Simulation summary

Calculations on Li8SnGeO8 (Amm2) with rigid-ion Morse (force field) yield an average volume per atom of 10.2 A^3/atom.

Calculations on the scandium iridium palladium boride ScIrPdB2 (I-4m2) (in the unit cell of ScIrCoB2) with r²SCAN yield a stiffness matrix element C33 of 500.6 GPa, a stiffness matrix element C44 of 156.9 GPa, a ν_VRH of 0.284, a polycrystalline P-wave velocity of 7.122 km s⁻¹, a polycrystalline shear wave velocity of 3.909 km s⁻¹ and a Debye temperature (elastic) of 579.1 K.

Calculations on Co2Al2Cu intermetallic (R3m) with r²SCAN yield a mean density of states in a window of roughly ±0.2 eV centred on E_F of 0.427 states/eV per atom, a spin polarization P close to the Fermi level of -24.00 % and a maximum site-projected spin moment of 1.585 Bohr magnetons.

Calculations on CoNiAs (Pnma) with MACE-MPA-0 (machine-learned potential) yield a heat of formation of -0.21 eV/atom.

Calculations on MnNiSn4 (P4/mmm) with BEEF-vdW (remark: not the ground state) yield a mean density of states in a window of roughly ±0.2 eV centred on E_F of 0.538 states/eV per atom, a spin polarization P close to the Fermi level of -4.90 % and a maximum site-projected spin moment of 3.403 Bohr magnetons.

With LDA, we obtain for IrPt4Al5 intermetallic (P4/mmm) a mean density of states in a window of roughly ±0.2 eV centred on E_F of 0.377 states/eV per atom.

With HSE06, we obtain for Fe6PtNi2 intermetallic (P-3m1) a calculated band gap of 0.00 eV.

Calculations on the magnesium tin sulfide MgSnS2 (Pmm2) with rSCAN (remark: doubtful: it includes the strain energy of another functional's geometry) yield a relative energy vs. Pmmm ordering of 1.957 meV per atom.